DFT results

gas-phase ion-pair formation e⁻ + NMe2 → MeN=CH2⁺ + H⁻ + e⁻, parent molecule: dimethylaminyl radical by B2GP-PLYP-D3(BJ)//ωB97X-D3(BJ) (remark: not checked against measurements) => E_th (thermochemical, 0 K) 9.88 eV
tetragonal P42/nmc phase of ZrO2 in which aluminum replaces 12.5% of the cations, filling consecutive cation planes normal to the polar phase's b axis one at a time, and 3.12% of the oxygen atoms are removed for charge balance, no external stress, supercell composition Zr28Al4O62 by HSE (remark: the same calculation in r2SCAN+rVV10 missed its lab check) => average clamped static dielectric constant 37.0, minimum principal static dielectric constant (clamped, constant strain) 22.9, intermediate principal value of the clamped static dielectric tensor 39.1, highest principal component of the static clamped-strain permittivity 49.2